DFT results

## perovskite BaZrO3 with 1 Sc for Zr and 1 Ta for Zr in 8 formula units, lowest arrangement found, stress-free, space group P2/m, pseudocubic axes a ≤ b ≤ c
DFT-PBEsol results
remark: not checked against measurements; its symmetry isn't settled
lattice constant a: 4.152 Å
lattice constant b: 4.161 Å
lattice constant c: 4.166 Å
volume per formula unit: 71.97 Å³
mean bond angle at the anions that join octahedra: 174.6 degrees

## wurtzite-structure ZnO containing 8.33 at.% sodium and 8.33 at.% aluminum relative to total cations, stress-free, single Zn$_{40}$Na$_4$Al$_4$O$_{48}$ special quasirandom structure, lowest-barrier path found without constraints for polarization reversal in 48 formula units
DFT-PBEsol results
remark: not checked against measurements
switching barrier: 47.2 meV per formula unit

## cubic Dy$_2$O$_3$, Pt interstitial, growth conditions chosen to minimise the dopant's formation energy, Pt chemical potential 0 eV referenced to the element
r2SCAN with HSE06 band edges results
remark: a lower state may be missing; the guest's 4f shell is frozen; not checked against measurements
formation energy with Fermi level at valence band top (charge +2): -0.98 eV
formation energy with Fermi level at valence band top (charge +1): 1.71 eV
formation energy with Fermi level at valence band top (charge 0): 3.78 eV
formation energy with Fermi level at valence band top (charge -1): 8.19 eV
formation energy with Fermi level at valence band top (charge -2): 11.42 eV
formation energy with Fermi level at valence band top (charge -3): 16.92 eV

## h-BN (P63/mmc), Be on B's site next to Be on B's site, at the measured lattice, charge 0, spin 1, about C1 symmetry, nucleus: N with 2 B at 1.42 to 1.43 Å and 1 Be at 1.60 Å, 2.54 Å from the atom with the most spin
DFT-HSE06 results
net p spin on the atom (in its PAW sphere): 0.109 electrons

## Si–N bond cleavage in the silicon nitride cluster model Si(NH$_2$)F$_2$-N(SiH$_3$)$_2$ by two HF molecules in aqueous solution, explicit solvation by 3 extra waters, 1 molar etchant in preassociated form, associative channel
ωB97M-V/C-PCM//B3LYP-D4 results
remark: this method missed its lab check; rough, as its top isn't a saddle; ωB97M-V's Si-N barriers are far below those from measured etch rates
Gibbs energy barrier at 25 °C (largest rise from the reactants or any minimum reached first): 42.7 kJ/mol
log10 of the Eyring rate per bond in s⁻¹ (25 °C, 1 mol/L of preassociated etchant): 5.3

## initially bare MgO(100), then modified (O replaced by 2 F: 11.4 per nm²), recoil ejection of MgF4 from the surface, kick along the outward normal to the group MgF4 as a whole with ligands that it shared with its neighbours, which has 1 Mg-F and 7 F-Mg bonds to the surface and whose Mg lies 0.45 Å below the highest atom, 1.41 nm² cell at 0 K, one trajectory after a recoil of 23.88 eV
r2SCAN molecular dynamics results
remark: the fragment may still share charge with the slab where its flight was stopped
kinetic energy of the MgF4 along the normal (at 70.64 fs): 6.99 eV
kinetic energy of the MgF4 along the normal (at 83.99 fs): 6.16 eV

## non-polar orthorhombic (Pbcn) Hf0.75Zr0.25O2 with Sc on 12.5% of the cation sites and compensating vacancies on 3.12% of the O sites, stress-free, one quasi-random Hf21Zr7Sc4O62 cell
r2SCAN+rVV10 results
remark: not checked against measurements
shortest edge of the pseudocubic cell: 4.958 Å
middle edge of the pseudocubic cell: 5.199 Å
longest edge of the pseudocubic cell: 5.627 Å

## LaAlO$_3$ (amorphous), reaction Al-O + NH3 → Al-NH2 + H-O of one molecule with one Al-O bond, at one 1.78 Å bond of the attacked AlO4 unit, selected for low transition-state energy, the leaving O bound to 2 Al and 2 La at 99°, 109° and 136° from the bond
PBE0-D3(BJ) on r2SCAN+rVV10 geometries results
remark: the same calculation in r2SCAN+rVV10 missed its lab check on reaction energies; a learned potential made the glass; other bonds change too; the search is unsure in glasses with a metal; includes a lasting rearrangement of the glass
reaction energy (from the free gas and the empty glass, negative if favourable): 0.16 eV